Calculated properties

Q: What does r²SCAN shifted to the HSE06 gap give for Al2 Ga1 In1 S6 (#15)?
A: The refractive index at 589 nm (along b) is 2.32, the refractive index at 589 nm (at 47° from c) is 2.43 and the refractive index at 589 nm (at 21° from a) is 2.47.

Task: estimate the r²SCAN+rVV10 shifted to the HSE06 gap result for La3 S8 Tl3 Zr1 (#166).
Answer: refractive index at 589 nm (across c) 2.75 and refractive index at 589 nm (along c) 2.81

Task: estimate the r²SCAN+U shifted to the HSE06 gap result for Ca2 Nb1 O6 V1 (#14).
Answer: refractive index at 589 nm (at 23° from a) 2.29, refractive index at 589 nm (at 25° from b) 2.36 and refractive index at 589 nm (at 48° from c) 2.38

Task: estimate the r²SCAN shifted to the HSE06 gap result for Bi1 Dy1 Na2 S4 (#10).
Answer: refractive index at 589 nm (nearly perpendicular to the ab plane) 2.56, refractive index at 589 nm (at 5° from a) 2.81 and refractive index at 589 nm (along b) 2.81